First-principles data

bixbyite Y2O3, substitutional germanium on the yttrium site (Ge_Y), charge -1, on the Y site with 6 O at 2.28 Å, atom: O with 1 Ge at 2.01 Å and 3 Y at 2.26 to 2.33 Å, 2.0 Å from the defect by PBEsol ΔSCF on r2SCAN geometries (remark: such values missed their lab check) => change in oxygen 1s binding energy from its perfect-crystal value 0.07 eV
LaNiSn [Pnma], r2SCAN structure, axes b < c < a by DFT (r2SCAN) => ballistic conductance per unit area across the (001) plane 0.268 ×10¹⁵ S/m², ballistic conductance per unit area across the (100) plane 0.370 ×10¹⁵ S/m², ballistic conductance per unit area across the (010) plane 0.355 ×10¹⁵ S/m², ballistic conductance per unit area across the (110) plane 0.346 ×10¹⁵ S/m², ballistic conductance per unit area across the (101) plane 0.328 ×10¹⁵ S/m², ballistic conductance per unit area across the (011) plane 0.324 ×10¹⁵ S/m²
reaction Sc(Cp)* → Sc(cyclo[CCHCHCHCH])* + H* on Sc/Si-terminated ScSi(010) (axes c < a < b) by optB88-vdW//rev-vdW-DF2 (remark: the same calculation in rev-vdW-DF2 missed its lab check; the program warned about an electronic state) => transition-state energy relative to the adsorbed reactant 0.86 eV
HfO2 [Pca21], Cd on Hf's site by r2SCAN with HSE06 band edges + a polaron self-interaction correction (remark: a charge may not be stable; the host's gap may be too narrow; the carriers probably lie mostly on the host's atoms) => E(-1/-2) - E_VBM 1.16 eV, E_CBM - E(-1/-2) 4.93 eV
Ru(cyclo[C(CH2)CHCHCHCH]) adspecies on the (0001) surface of ruthenium by RPBE//rev-vdW-DF2 (remark: the same calculation in rev-vdW-DF2 missed its lab check) => formation energy, ΔE_form, using solid Ru, CH4 gas and H2 gas as references 7.79 eV
amorphous ternary oxide containing gallium and zinc in a mole ratio of 1 to 5, Zn atom (bonded to 4 O; 2.45 Å from the defect) at interstitial H (charge +1; as a hydroxyl; nearest metals Zn at 2.4 Å, Zn at 2.6 Å, Zn at 2.6 Å, Zn at 2.6 Å and Zn at 2.7 Å) by DFT (r2SCAN) (remark: not checked against measurements; a learned potential made the glass; without the cell's charged background, about 0.2 eV higher per unit of positive charge; with the core hole its sign may differ) => initial-state Zn 1s core-level binding energy shift relative to the Zn average in the defect-free film 0.18 eV, initial-state Zn 1s core-level binding energy shift relative to the same atom in the defect-free structure 0.18 eV
amorphous form of In2O3, O atom (bonded to 3 In; 3.98 Å from the defect) at interstitial H (charge +1; as a hydroxyl; nearest metals In at 2.7 Å, In at 2.7 Å, In at 2.8 Å, In at 3.1 Å and In at 3.3 Å) by LAK on r2SCAN geometries (remark: such values missed their lab check; a learned potential made the glass; includes a lasting rearrangement of the glass) => C_Q (e²qQ/h) of ¹⁷O 4.08 MHz
OH-terminated amorphous SiO2 (4.1 OH/nm²), reaction O-SiH(NMe2)2* + H2O → O-SiH(NMe2)(OH)* + HNMe2 (co-reactant's ligand exchange; following O-H* + SiH(NMe2)3 → O-SiH(NMe2)2* + HNMe2; the grafted Si is bonded to one O of the surface), 1.45 nm² supercell by transition-state theory on HSE06-D3(BJ)//r2SCAN+rVV10 (remark: r2SCAN+rVV10 missed its lab check on barriers; a higher saddle may lie on the way; one patch of a glass that a learned potential made) => log10 of the reaction rate per free site in s⁻¹ from the gas at 1 Torr and 100 °C 1.9, log10 of the reaction rate per free site in s⁻¹ from the gas at 1 Torr and 200 °C 2.1, log10 of the reaction rate per free site in s⁻¹ from the gas at 1 Torr and 300 °C 2.3, log10 of the reaction rate per free site in s⁻¹ from the gas at 1 Torr and 400 °C 2.5, log k (base 10, s⁻¹) referenced to the adsorbed state, T = 100 °C 6.3, log k (base 10, s⁻¹) referenced to the adsorbed state, T = 200 °C 7.8
wurtzite GaN [P63mc], Ru on Ga's site, net spin 1 μB at charge 0 and 2 μB at charge -1, in a metastable form at charge -1 by HISS (remark: a lower electronic state was found; such values missed their lab check) => vertical optical emission energy, conduction band to defect, charge 0 before capture 0.11 eV, E_opt (vertical), electron photoionization to the conduction band from charge -1 1.53 eV, vertical photoluminescence energy for hole capture at charge -1 2.52 eV, vertical hole photoionization energy of the defect in charge state 0 3.95 eV
layered hexagonal Al0.75Sc0.25N alloyed with B (8.33% of the cation sublattice), flat layers imposed, epitaxially strained to the (0001) plane of the wurtzite phase at +2% biaxial strain, single Al32Sc12B4N48 SQS by r2SCAN+rVV10 => ECN of N 3.4, mean interatomic distance from N to its bonded neighbors 1.858 angstrom
bare W(110) surface, reaction [O]* + HfCp(NMe2)3 → NMe2* + [O]Hf(C5H5)(NMe2)2 (HfCp(NMe2)3 = (cyclopentadienyl)tris(dimethylamido)hafnium) at a full inhibitor layer of butanoic acid (bound by nPrCOOH → C4H7O* + O* + ½ H2; 4.0 per nm²), 1.48 nm² surface unit cell, gas-phase pressure of 10 Pa by transition-state theory on optB88-vdW//r2SCAN+rVV10 (remark: not checked against measurements; from a constrained structure, not a true saddle; with estimated vibrations) => base-10 logarithm of the unimolecular rate constant from the adsorbed state in s⁻¹ at 250 °C -30.9
AlI* → Al* + I* on RhAl(110) (Al/Rh termination) by RPBE//rev-vdW-DF2 => transition-state energy relative to the adsorbed reactant 0.71 eV, TS energy vs. gas-phase reactant -1.98 eV
O interstitial in 2:1:2 (In:Ga:Zn) amorphous In-Ga-Zn oxide, site hosting a peroxo group at defect charge 0, one O having Zn neighbors at 1.99 and 1.99 Å, its partner Zn at 1.96 Å and In at 2.24 Å by hybrid DFT (HSE06) (remark: a learned potential made the glass; not checked against measurements, and a related check on crystals missed; a single hole may be bound too weakly; one site in one model; a lower form of another sort isn't counted) => E_CBM - E(0/-1) -0.09 eV, E_CBM - E(-1/-2) 1.20 eV, E(0/-1) - E_VBM 2.46 eV, E(-1/-2) - E_VBM 1.17 eV
amorphous In-Ga-Zn oxide (In:Ga:Zn = 1:1:4), O vacancy (charge +1; the missing O was bonded to 1 In and 2 Zn; nearest metals Zn at 1.6 Å, Zn at 1.7 Å, Zn at 2.7 Å, In at 3.0 Å and In at 3.1 Å) by DFT (r2SCAN) (remark: not checked against measurements; a learned potential made the glass; it may ionize in a larger cell; this form is never the stable one in HSE06) => rms EPR linewidth ΔB_rms (whole pattern, In, Ga and H hyperfine structure) 9.8 mT, rms width of the whole ESR spectrum from In, Ga and H hyperfine coupling with the dominant nucleus omitted 7.5 mT, fractional spin participation ratio in a supercell of approximately 160 atoms 0.056
amorphous ternary oxide containing indium and zinc in a mole ratio of 5 to 1, In atom (bonded to 5 O at 2.03 to 2.18 Å), quenched, defect-free, sample ID 1 by HSE06 on r2SCAN geometries (remark: such values missed their lab check, which had only other elements; a learned potential made the glass) => C_Q(¹¹⁵In) -248 MHz
Cl loss from SiClN(C(CH3)(NCH3))(CH3)* to give SiN(C(CH3)(NCH3))(CH3)* + Cl* on the Ni/Si-terminated (111) facet of NiSi by RPBE//rev-vdW-DF2 (remark: the surface itself rearranges; the top lies below the separated reactants or products) => transition-state energy relative to the adsorbed reactant -0.14 eV
V2AlC MAX phase by hybrid DFT (HSE06) (remark: not checked against measurements; this method has a lower state, which isn't used) => product of bulk resistivity and electron mean free path for current along a, with constant mean free path 8.70 ×10⁻¹⁶ Ω m², product of bulk resistivity and electron mean free path for current along c, with constant mean free path 32.1 ×10⁻¹⁶ Ω m², directionally averaged resistivity–mean free path product, constant-λ approximation 11.5 ×10⁻¹⁶ Ω m²
gaseous Pb(OH)2⁻, doublet, anion of: dihydroxolead by ωB97X-D3(BJ) => zero-point energy 0.651 eV, smallest harmonic wavenumber 49 1/cm, highest harmonic frequency 3868 1/cm
adsorbed SiHCl3 on Cu(111) by RPBE//rev-vdW-DF2 (remark: the same calculation in rev-vdW-DF2 missed its lab check) => E_ad (negative = bound) 0.33 eV, formation energy relative to HCl(g), SiH4(g) and H2(g) -1.81 eV
amorphous InGaZnO4 with a low mass density of 5.53 g cm⁻³, O atom (bonded to 1 In, 1 Ga and 2 Zn at 1.84 to 2.16 Å), quenched, defect-free, sample ID 6 by DFT (r2SCAN) (remark: such values missed their lab check; a learned potential made the glass) => C_Q (e²qQ/h) of ¹⁷O -3.68 MHz, asymmetry parameter of the nuclear quadrupole interaction 0.40
gaseous Au(N2)⁻, singlet, anion of: (dinitrogen)gold by ωB97X-D3(BJ) => center-to-ligand Au-N separation 4.132 angstrom
first transition state in the aqueous oxidation of the Si-H bond of Si(GeH3)F2-H (a cluster model of SiGe) by peracetic acid, 3 further explicit waters, etchant at 1 mol/L, multistep oxidation; at this point: Si-O forms and H transfer by B3LYP-D4/C-PCM => Si(central)–H(leaving) bond length 1.472 angstrom, magnitude of the imaginary wavenumber 395 1/cm, Si···O distance for the bond being formed 2.075 angstrom, bond angle between the attacking and departing groups 82 degrees
periodic stack of TiO2 and ZrO2 (110) layers sharing one rutile lattice, 1 and 3 cation planes in turn, stress-free, space group Pm, the ideal rutile cell's axes a ≤ b, single domain at 0 K and fixed strain by DFT-LDA (remark: the same calculation in r2SCAN+rVV10 missed its lab check; the cell is polar, so this may be a frozen ferroelectric's response; undoped rutile TiO2 comes out much too soft) => mean static relative permittivity 36.6, static dielectric constant perpendicular to the layers 40.0, static relative permittivity along the a axis 37.5, zero-frequency dielectric constant for E ∥ b 37.5, static dielectric constant along c 34.8
single rhodium adatom on two pseudomorphic layers of Co on Rh(111) by DFT (PBEsol) (remark: the same calculation in r2SCAN+rVV10 missed its lab check on metal adatoms; it's partly embedded in the top layer; the added element's arrangement is assumed) => energy of adsorption from the free atom (negative for stable adsorption) -5.922 eV
MeNH2 adsorbed on Si(100)-(2×1), with one OH and one H on each dimer, and every OH on the same side of the row, coverage 0.85 per nm², intact by RPBE-D3//r2SCAN+rVV10 (remark: not checked against measurements) => energy of adsorption, negative when adsorption is favorable -0.76 eV
Gd-doped tetragonal (P42/nmc) Hf0.5Zr0.5O2 with Gd on 6.25% of cation sites and compensating vacancies on 1.56% of O sites, ε_xx = ε_yy = -2% referred to the polar phase's (001) plane, this phase's own lowest-energy orientation, one SQS realization, Hf15Zr15Gd2O63 by DFT (r2SCAN) (remark: the same calculation in r2SCAN+rVV10 missed its lab check; the tetragonal cell is distorted, and is tetragonal only on average) => direction-averaged clamped-strain static permittivity 34.8, static ε_r normal to the film (constant strain, C_4 axis along the film normal) 21.0, smallest principal component of the clamped static dielectric tensor 21.0, ε_2^S (static, ε_1^S ≤ ε_2^S ≤ ε_3^S, principal values) 39.7, greatest principal value of the static relative permittivity tensor at zero strain change 43.6
cyclo[CH2CH2CH2CHCHCH]* on Si-terminated Mo5Si3(110) by rev-vdW-DF2 => Bader net charge Q_ads -1.48 e, adsorbate-induced work function change, one adsorbate per 1.01 nm² -0.46 eV, highest harmonic vibrational frequency of the adsorbate 2962 1/cm
Hf adatom on free-standing graphene with a hexavacancy (one six-membered ring missing) whose 6 rim atoms are replaced by N by HSE06+rVV10 on r2SCAN+rVV10 geometries (remark: the same calculation in r2SCAN+rVV10 missed its lab check) => binding strength at the deepest site, measured from the isolated atom (positive if bound) 7.88 eV, energy of the lowest-energy site referenced to the adatom on the pristine sheet -6.25 eV
amorphous In-Ga-Zn-O (In:Ga:Zn = 1:1:2), In atom (with a share of the trapped electrons; neighbours O at 2.16, 2.19, 2.30, 2.56 and 2.57 Å; nearest metal Zn at 2.77 Å; 2.01 Å from the defect) at an O vacancy (charge 0; the missing O was bonded to 2 In and 2 Zn; nearest metals Zn at 1.7 Å, In at 2.0 Å, In at 2.1 Å, Zn at 2.4 Å and In at 3.2 Å) by DFT (r2SCAN) (remark: a learned potential made the glass) => Δn_s in the atomic sphere relative to the same atom without the defect 0.12
gas-phase dissociative electron attachment e⁻ + SiH3(StBu) → SiH3 + StBu⁻ by PBE0-D3(BJ)//ωB97X-D3(BJ) (remark: not checked against measurements) => reaction threshold energy from thermochemistry at 0 K 1.59 eV
a (100) superlattice of rutile TiO2 and SiO2, 3 and 1 cation planes in turn, stress-free, space group P2/m, the ideal rutile cell's axes by r2SCAN+rVV10 (remark: this method missed its lab check; undoped rutile TiO2 comes out much too soft) => frequency of the soft mode polarized along a 193 1/cm, soft phonon frequency for polarization along b 193 1/cm, frequency of the soft mode polarized along c 107 1/cm, soft-mode fraction of the ionic dielectric constant along a 0.37, soft-mode share of the b-axis lattice permittivity 0.61, fraction of the c-axis ionic permittivity due to the soft mode 0.17
gas-phase IrCl⁺ production via e⁻ + IrCl(NH2) → IrCl⁺ + NH2 + 2e⁻ by PBE0-D3(BJ)//ωB97X-D3(BJ) (remark: not checked against measurements; a ground state's spin is unsure) => reaction threshold energy from thermochemistry at 0 K 12.43 eV